Computed values

- orthorhombic Ru3ScY2 [Cmmm]: r2SCAN plasma frequency ω_p 6.21 eV, root mean square (RMS) electron velocity on the Fermi surface 6.43 ×10⁵ m/s, product of resistivity and mean free path 8.79 ×10⁻¹⁶ Ω m², ħω_p,min 6.00 eV, ω_p,max 6.43 eV, ρλ along the most favorable axis 8.19 ×10⁻¹⁶ Ω m²
- Sc6GeAs2Te3 [C2/m]: r2SCAN plasma frequency ω_p 3.42 eV, root mean square (RMS) electron velocity on the Fermi surface 5.20 ×10⁵ m/s, product of resistivity and mean free path 22.8 ×10⁻¹⁶ Ω m², ħω_p,min 2.60 eV, ω_p,max 3.87 eV, ρλ along the most favorable axis 17.9 ×10⁻¹⁶ Ω m²